Computed values

Crystal  Symmetry  Functional  RI at 589 nm
Sr4SnTe5  I4/mmm, no. 139  r2SCAN+rVV10 shifted to the HSE06 gap  2.36